HfZrSi₂ (Pmc2₁), (010) biaxial strain, ε = +1.6% by SevenNet-l3i5 (machine-learned potential) -> volume 18 Å³/atom
Ca₂CdCr₃O₉ (P2₁/m) by PBE+U -> volume 11 Å³/atom